Computed values

RPBE gives Al diffusion along the Σ7 (321)[-111] symmetric tilt grain boundary in fcc Cu (remark: the same calculation in r2SCAN missed its lab check) a segregation energy from its most stable site in bulk Cu (negative if bound) of -0.07 eV.